Crystal	System	Functional	Remark	ΔE‡ (forward) [eV]	Barrier height for the reverse reaction [eV]	Energy change of the reaction (products minus reactants) [eV]
O vacancy near the interface of SiO2 on the polar faces of 4H-SiC	5.2 Å into the amorphous SiO2 from interface 1, the Si face, (0001), of 4H-SiC against SiO2, total charge 0, reaction: Si-Si + HF → Si-F + H-Si	HISS	one path at one site in one model; not checked against measurements	1.63	4.27	-2.64
model 2 of the SiO2/Si(001) interface	Si dangling bond (backed by three Si, a model of the Pb1 centre) near the interface, 1.1 Å into the Si from interface 2, total charge 0, reaction: Si• + H2 → Si-H + H	HISS	one path at one site in one model; the released atom ends up bonded, not free; the same calculation in HSE06 missed its lab check	1.21	0.80	0.41